reduced-density amorphous InGaZnO₄ (ρ = 5.53 g cm⁻³), Ga atom (bonded to 4 O; 2.76 Å from the defect) at interstitial H (charge -1; as a hydroxyl; nearest metals Ga at 2.3 Å, Zn at 2.4 Å, Zn at 2.7 Å, Ga at 2.8 Å and In at 2.9 Å)
functional: LAK on r2SCAN geometries
remark: such values missed their lab check; a learned potential made the glass; metals trap two of the electrons, and in HSE06 such forms are almost never as stable as charge +1
quadrupole coupling C_Q of ⁷¹Ga: 15.6 MHz

amorphous form of Ga₂O₃, Ga atom (bonded to 4 O at 1.80 to 1.93 Å), pristine, quenched model 1
functional: LAK on r2SCAN geometries
remark: such values missed their lab check; a learned potential made the glass
quadrupole coupling C_Q of ⁷¹Ga: -17.3 MHz

amorphous indium-gallium oxide (2:1 In:Ga), Ga atom (bonded to 5 O at 1.86 to 2.27 Å), pristine, quenched model 2
functional: HSE06 on r2SCAN geometries
remark: such values missed their lab check; a learned potential made the glass
quadrupole coupling C_Q of ⁷¹Ga: -16.0 MHz